Crystal; Space group; System; Theory; Remark; E_vac − E_CBM [eV]
Sn3Ge2S5Se5; Cm; sheet, 2 layers; r2SCAN+D3(BJ); doubtful; 5.4
Cd2Hg2STe3; #160; (11-20) face, 6.7 Å slab; PBEsol+D3(BJ); -; 3.9
S3Se5Sn3Ti; #6; 2D form, 1L; DFT (LDA); doubtful; 6.1
F6MnSr; #166; (11-20) face, 10.7 Å slab; HISS; -; 5.8
F2O3Sr2Ti; #129; (100) face, 3.8 Å slab; hybrid DFT (HSE06); -; 1.5
InO3Rh perovskite; -; (001) face, 7.9 Å slab; DFT-PBEsol; -; 4.8
Zn2GeTe4; I-42m; (101) surface, 5.3 Å film; HSEsol; -; 3.8
CdMg2S3; #43; (010) face, 12.1 Å slab; DFT-PBEsol; -; 3.8
Cd3SSe2; P63mc; (10-10) surface, 11.0 Å film; hybrid DFT (HSE06); -; 4.2
KLaS2; R-3m; (11-20) surface, 12.7 Å film; PBEsol+D3(BJ); -; 2.1
ordered CdSe0.8Te0.2; #82; (100) face, 9.7 Å slab; DFT-PBEsol; -; 4.5
Br6CsPbTl; #149; (11-20) face, 3.8 Å slab; r2SCAN+rVV10; -; 4.4